First-principles data

Calculations on CdHg3Br8 (P-42m) with PBE+D3(BJ) yield a hole mass (harmonic mean over directions) of 0.657 m_e. With mBJ, we obtain for Fe2O9Se3 (P6_3/m, hexagonal) (remark: not the ground state) a largest spin moment on one atom of 4.157 μB.